Simulation summary

The (100) facet of orthorhombic C1 V3 in #59 (10.4 Å thin film) was studied in DFT-r2SCAN, where its electronic density of states near the Fermi level (within about 0.2 eV) equals 1.029 states/eV per atom. The (010) facet of orthorhombic Ag3 F2 Se1 in #71 (10.3 Å thin film) was studied in DFT (LDA), where its electronic density of states near the Fermi level (within about 0.2 eV) equals 0.291 states/eV per atom. Within DFT-PBEsol, the (0001) facet of rhombohedral Ta3 W1 in #166 (3.8 Å thin film) is found to have an electronic density of states near the Fermi level (within about 0.2 eV) of 0.995 states/eV per atom. HfTi3Cu2 in P4mm was studied in vdW-DF3-opt1, where its electronic density of states near the Fermi level (within about 0.2 eV) equals 0.633 states/eV per atom. Within DFT-HSE06, the (11-20) surface of HfPdNiAl in P-3m1 (10.4 Å film) is found to have an electronic density of states near the Fermi level (within about 0.2 eV) of 0.420 states/eV per atom. Within r2SCAN+rVV10, tetragonal Mg1 Pd3 Sc2 in #123 is found to have an electronic density of states near the Fermi level (within about 0.2 eV) of 0.501 states/eV per atom. Within r2SCAN+D3(BJ), the (110) facet of tetragonal Ag1 Ru1 Sc1 Zr1 in #99 (6.7 Å thin film) is found to have an electronic density of states near the Fermi level (within about 0.2 eV) of 0.678 states/eV per atom. Within vdW-DF3-opt1, hexagonal Ir1 Ru3 in #194 is found to have an electronic density of states near the Fermi level (within about 0.2 eV) of 0.874 states/eV per atom.